Calculated properties

Formula  Space group  System  Method  Remark  Result
Ru(acac)3 adsorbate on a clean Co(0001) slab  -  non-dissociative adsorption, θ = 0.68 nm⁻²  r2SCAN+rVV10  -  deformation energy of the surface 0.55 eV; deformation energy of the adsorbate 4.12 eV; interaction energy of the deformed adsorbate and surface -7.02 eV; nonlocal dispersion term of the adsorption energy -1.66 eV
InGaZnO4 in the amorphous state  -  O atom (bonded to 2 In and 1 Ga; 2.93 Å from the defect) at an O vacancy holding one H (charge -1; as H on metal; the missing O was bonded to 3 In and 1 Zn; nearest metals Zn at 1.6 Å, In at 2.0 Å, In at 2.3 Å, In at 2.5 Å and Ga at 3.6 Å)  LAK on r2SCAN geometries  such values missed their lab check; a learned potential made the glass; metals trap two of the electrons, and in HSE06 such forms are almost never as stable as charge +1  quadrupole coupling C_Q of ¹⁷O 4.04 MHz
I substitutional at the Te site of freestanding single-layer 2H-MoTe2  -  -  HSE06  the spin is unsure; may be a broken-symmetry spin state; such sites, shapes and spins missed their lab check  net spin moment (charge -1) 2 μB
HfZrO4  Pc, #7  Co(i) migration, an ordered alloy, path: the lowest for long-range travel along one line, charge 0  HSE06  a rival form or path lies close; the supercell may bias an open shell's anisotropy; not checked against measurements  lowest principal value of the saddle's elastic dipole less the ground state's orientation average (positive if it expands the crystal) 2.4 eV; middle principal value of the saddle's elastic dipole less the ground state's orientation average (positive if it expands the crystal) 7.3 eV; highest principal value of the saddle's elastic dipole less the ground state's orientation average (positive if it expands the crystal) 13.7 eV
C54 TiSi2  -  substitutional phosphorus impurity at the silicon site  PBEsol  not checked against measurements  lowest principal value of the elastic dipole (positive if it expands the crystal) -3.1 eV; middle principal value of the elastic dipole (positive if it expands the crystal) -1.3 eV; highest principal value of the elastic dipole (positive if it expands the crystal) -1.2 eV
otherwise bare Si(001)-2×1 with a single-atomic-layer Ge termination  -  reaction GeH3* → GeH2* + H* (decomposition of an adsorbed fragment; the group's H moves to a surface Ge atom that is three or more bonds from its site, and its Ge atom bonds to a surface Ge atom that is two bonds from its site) at the two atoms of one dimer (Ge-GeH3 and Ge-H), 2.36 nm² simulation cell  r2SCAN+rVV10  not checked against measurements  reaction energy (to the product, at the best site found) -0.50 eV
w-GaN:Sc with Sc at 25% of cation sites  -  (0001) thin film, -1% epitaxial strain, one Ga36Sc12N48 SQS supercell, lowest unconstrained path found for ferroelectric switching of 48 f.u.  LDA  not checked against measurements  switching barrier 101.3 meV per formula unit
interstitial H near the interface of Si4O5N2 on Si(001)  -  1.9 Å into the amorphous Si4O5N2 from interface 2, bonded to 1 N at charge +1, bonded to 1 Si at charge -1  HSE06  one site in one model; this method missed its lab check  isotropic Si-29 hyperfine coupling of the atom with the most spin (charge state 0) -438.2 MHz
gas-phase negative ion formation via e⁻ + HCOCl → ClCO + H⁻  -  -  PBE0-D3(BJ)//ωB97X-D3(BJ)  not checked against measurements  thermochemical threshold energy at 0 K 3.19 eV
β-Si3N4  P63/m  Ti on Si's site next to interstitial H, charge 0, spin 1/2, about Cs symmetry, nucleus: Si with 4 N at 1.67 to 1.74 Å, 3.2 Å from the atom with the most spin  HSE06  the isotropic part lacks core polarization  principal ²⁹Si hyperfine value (smallest in size) -29.9 MHz; principal ²⁹Si hyperfine value (middle in size) -30.0 MHz; principal ²⁹Si hyperfine value (largest in size) -35.8 MHz
bare NiAl(110)  -  Si atom (bonded to O and 3 C) of intact adsorbed SiMe3(OMe), coverage 1.08 per nm²  r2SCAN ΔSCF on r2SCAN+rVV10 geometries  not checked against measurements; the hole is probably overscreened in this small cell  core-level Si 2p3/2 binding-energy shift (relative to Si bonded to O and 3 C in gaseous SiMe3(OMe), after adding the adsorbate-free surface's work function) 0.29 eV; final-state (screening) part of the Si 2p3/2 shift (relative to Si bonded to O and 3 C in gaseous SiMe3(OMe), after adding the adsorbate-free surface's work function) -1.54 eV
the reaction NH3* → NH2* + H* on Ir(111) precovered with 1.2 (EtCp) per nm²  -  1.61 nm² cell  r2SCAN+rVV10//rev-vdW-DF2  the same calculation in rev-vdW-DF2 missed its lab check on clean surfaces' barriers  activation barrier from the adsorbed reactant 1.28 eV; reverse activation barrier from the separately adsorbed products 0.92 eV
wurtzite ZnO  P6_3mc, #186  substitutional yttrium impurity at the zinc site, N_defect = 1e20 cm^-3, charge state +1, free-carrier scattering omitted  r2SCAN + T-matrix and Boltzmann transport  this method missed its lab check on dopants that give free carriers; the longest shear waves are probably too slow  mean phonon-defect scattering rate from the mass change alone (0.5 THz) 0.0016 ns⁻¹; mean phonon-defect scattering rate from the mass change alone (1 THz) 0.026 ns⁻¹
reaction Al(acac)* → Al* + acac* on Al/Rh-terminated RhAl(110)  -  acac: acetylacetonate  harmonic transition-state theory on r2SCAN+rVV10//rev-vdW-DF2  the same calculation in rev-vdW-DF2 missed its lab check on barriers; the saddle has no imaginary mode on a rigid slab; the barrier may be too low, as DFT didn't follow the whole path; DFT didn't follow the whole path  log10 of the forward rate constant in s⁻¹ (200 °C) -14.5; log10 of the forward rate constant in s⁻¹ (300 °C) -10.0; log10 of the forward rate constant in s⁻¹ (400 °C) -6.9; log10 of the backward rate constant in s⁻¹ (300 °C, per site at unit coverages) 4.9
Mo(PhEt)2 adsorbed on Mo(110) precovered with 9.1 O per nm²  -  1.75 nm² cell, PhEt: ethylbenzene  rev-vdW-DF2  includes a transfer of charge that depends on the cell, and is probably overstated  net Bader charge on the adsorbate 0.66 e; work function change on adsorption -1.85 eV; highest harmonic wavenumber of the adsorbate 3136 cm-1
BaTiO3 in the perovskite structure with 1 Al and 1 F substituting for Ti and O, respectively, per 8 f.u.  -  lowest-energy config. found, stress = 0, SG Cm, pseudocubic a ≤ b ≤ c  r2SCAN+rVV10  not checked against measurements  lattice constant a 3.958 Å; lattice constant b 3.958 Å; lattice constant c 4.058 Å; volume per formula unit 63.58 Å³; mean bond angle at the anions that join octahedra 174.2 degrees; largest deviation of a cell angle from 90° 0.1 degrees
clean Cu(111) surface  -  reaction [CHO2]* + HfCp(NMe2)3 → NMe2* + [CHO2]Hf(C5H5)(NMe2)2* (HfCp(NMe2)3 = (cyclopentadienyl)tris(dimethylamido)hafnium) at a full inhibitor layer of HCOOH (bound by HCOOH → CHO2* + ½ H2; 6.7 per nm²), less one molecule per cell,, supercell area 1.48 nm², p_gas = 10 Pa  transition-state theory on rev-vdW-DF2//r2SCAN+rVV10  not checked against measurements; an unconfirmed saddle; the product can fall back, so it assumes a further step that takes 1 s; with estimated vibrations  log10 of the net rate per site in s⁻¹, ignoring competing reactions (150 °C) -1.1; log10 of the net rate per site in s⁻¹, ignoring competing reactions (250 °C) -3.9; log10 of the net rate per site in s⁻¹, ignoring competing reactions (350 °C) -5.7
substitutional nitrogen impurity (N_O) in an amorphous oxide of Ga and Zn in the atomic ratio 1:1  -  at the oxygen site bound to gallium at 1.83 and 1.84 Å and to zinc at 1.98 Å before defect formation  HSE06 (relaxed in HSE06)  a learned potential made the glass; not checked against measurements, and a related check on crystals missed; one site in one model  reaction energy of filling the O vacancy (negative if favourable) (from ½N2, charge 0 when empty and -1 when filled, Fermi level at the conduction band minimum) -1.08 eV; reaction energy of filling the O vacancy (negative if favourable) (from ½N2, charge +2 when empty and -1 when filled, Fermi level at the conduction band minimum) -3.09 eV
the gas-phase dissociative electron attachment e⁻ + Bi(NH2)2 → Bi(NH2)⁻ + NH2  -  -  r2SCAN-D4//ωB97X-D3(BJ)  not checked against measurements  thermochemical threshold energy at 0 K 0.93 eV
amorphous Al2O3 surface with an OH density of 7.2 nm⁻²  -  reaction [CHO2]* + MoCl5 → Cl* + [CHO2]MoCl4* at a full inhibitor layer of HCOOH (bound by HCOOH + OH* → CHO2* + H2O; 4.5 per nm²), less one molecule per cell,, 1.11 nm² periodic slab model  HSE06-D3(BJ)//r2SCAN+rVV10  not checked against measurements; one patch of a glass that a learned potential made; other bonds change too; the slab has a lower form  reaction energy (from the separated reactants to the adsorbed products) -0.35 eV
monoclinic HfO2  -  substitutional iron impurity at the hafnium site, charge +1, spin 5/2, about C1 symmetry, nucleus: O with 1 Fe at 1.98 Å and 3 Hf at 2.18 to 2.46 Å, 1.98 Å from the atom with the most spin  r2SCAN on HSE06 geometries  -  quadrupole coupling eQVzz/h of ¹⁷O -3.92 MHz; net spin on the atom (in its Voronoi cell) 0.041 electrons
elementary step Mo(NH3)Cl3* → Mo(HCl)(NH2)Cl2* on β-Mo2N(001) with Mo/N termination  -  -  harmonic transition-state theory on r2SCAN+rVV10//rev-vdW-DF2  the same calculation in rev-vdW-DF2 missed its lab check on barriers; the surface itself rearranges; the barrier may be far too high, as the path may not begin at the reactant's lowest pose; only an estimate, as no saddle converged  log10 of the forward rate constant in s⁻¹ (200 °C) -3.0; log10 of the forward rate constant in s⁻¹ (300 °C) -0.1; log10 of the forward rate constant in s⁻¹ (400 °C) 1.9; log10 of the backward rate constant in s⁻¹ (300 °C) 10.7
a 5-atom W cluster on α-cristobalite SiO2(101) with 4.9 Cl per nm²  -  -  r2SCAN+rVV10  this method missed its lab check; reactions weren't searched for, so a lower one may exist  energy of a form that breaks surface bonds, relative to the lowest intact form -3.30 eV
GaN (P63mc) with Cd on 2.08% of the Ga sites (9.2×10²⁰ cm⁻³)  -  periodic array of neutral dopants, at the undoped r2SCAN lattice, no spin-orbit coupling  TASK on r2SCAN geometries  not checked against measurements  Fermi level below the valence band edge (undoped host with as many holes in jellium) 0.136 eV
protonolysis reaction SiHCl3(g) + CH3CH(CH3)OH(g) → SiCl3OCH(CH3)2(g) + H2(g)  -  -  transition-state theory with Eckart tunneling on ωB97M-V//ωB97X-D3(BJ)  this method missed its lab check on rates  log10 of the rate constant in cm³ molecule⁻¹ s⁻¹ (100 °C, high-pressure limit) -30.1; log10 of the rate constant in cm³ molecule⁻¹ s⁻¹ (200 °C, high-pressure limit) -27.2; log10 of the rate constant in cm³ molecule⁻¹ s⁻¹ (300 °C, high-pressure limit) -25.2; log10 of the rate constant in cm³ molecule⁻¹ s⁻¹ (400 °C, high-pressure limit) -23.7
P-doped silica glass (PSG, atomic P/Si = 1/8, Si32P4O74 supercell)  -  one Xe atom, at rest in the deepest energy well of a single cell, centered 3 Å from the closest atom of the undisturbed matrix, with a closest contact of 3.21 Å between Xe and O  r2SCAN+rVV10  the glass is a bond-switching model  harmonic wavenumber of the guest with the glass held still (highest mode) 80 cm-1; harmonic wavenumber of the guest with the glass held still (2nd highest mode) 60 cm-1; harmonic wavenumber of the guest with the glass held still (3rd highest mode) 30 cm-1
YGa2  P6/mmm  r2SCAN structure  LAK  the lattice has imaginary phonons at 295 K in one or more functionals  mean Fermi velocity 7.50 ×10⁵ m/s
freestanding (001)-oriented ZrO2 thin film 12 cation layers thick, cut from the ferroelectric orthorhombic Pca2_1 phase  -  c as the polar axis, 1×2 slab, 1 O²⁻ removed from the negative side and placed on the positive side in each 53 Å² cell  r2SCAN+rVV10  not checked against measurements  effective coordination number in cation layer 1 (counted from the polarization's positive face) 4.8; effective coordination number in cation layer 2 (counted from the polarization's positive face) 6.6; effective coordination number in cation layer 3 (counted from the polarization's positive face) 6.8; effective coordination number in cation layer 4 (counted from the polarization's positive face) 6.8; effective coordination number in cation layer 5 (counted from the polarization's positive face) 6.8; effective coordination number in cation layer 6 (counted from the polarization's positive face) 6.8
*TiNF3 + *H → *TiNF2 + *HF on the mixed N/Ti-terminated TiN(100) surface  -  -  r2SCAN+rVV10//rev-vdW-DF2  the same calculation in rev-vdW-DF2 missed its lab check; freeing the products takes more than this barrier; a reactant or product has no intact minimum  activation barrier from the separately adsorbed reactants 1.92 eV
hydrogenated amorphous silicon, with 10% H (modelled as H12Si108)  -  reaction Si-Si + H2 → Si-H + H-Si of one molecule with one Si-Si bond, at one 2.44 Å bond picked as typical, with the attacked Si bonded to 4 Si, and the leaving Si to 4 Si at angles of 99°, 107° and 132° to the bond  r2SCAN+rVV10  this method missed its lab check on reaction energies; a learned potential made the glass; some cells of the glass have a lower form  free energy of reaction (each gas at 1 bar, 25 °C) 1.16 eV; free energy of reaction (each gas at 1 bar, 400 °C) 1.63 eV; free energy of reaction (each gas at 1 bar, 900 °C) 2.25 eV
CeO2  Fm-3m  fluorite-type structure, in tension along [110], other stresses relaxed  r²SCAN  past the first instability in r2SCAN  stiffness of the softest long-wavelength acoustic wave (at 15% tensile strain) 15.4 GPa; stiffness of the softest long-wavelength acoustic wave (at 22.5% tensile strain) -10.3 GPa
hexagonal GaN  -  substitutional zinc impurity at the gallium site, charge state -1, free-carrier scattering neglected, directionally averaged  r2SCAN + T-matrix and Boltzmann transport  this method missed its lab check on dopants that give free carriers; the defect's scattering is probably a little low  lattice thermal conductivity at 300 K (1e17 defects/cm³) 240 W/(m K); lattice thermal conductivity at 300 K (1e18 defects/cm³) 240 W/(m K); lattice thermal conductivity at 300 K (1e19 defects/cm³) 232 W/(m K); lattice thermal conductivity at 300 K (1e20 defects/cm³) 188 W/(m K); lattice thermal conductivity at 300 K (1e21 defects/cm³) 105 W/(m K)